According to HSE06 on r2SCAN geometries, an O atom (bonded to 2 In, 1 Ga and 1 Zn; 3.92 Å from the defect) at interstitial H (charge +1; as a hydroxyl; nearest metals Ga at 2.3 Å, Zn at 2.4 Å, Zn at 2.5 Å, Ga at 2.6 Å and Zn at 3.2 Å) in InGaZnO4 quenched into the amorphous state at 3 K ps⁻¹ (remark: such values missed their lab check; a learned potential made the glass; the sign means little, as η is near 1) has an oxygen-17 quadrupolar coupling C_Q of 2.55 MHz.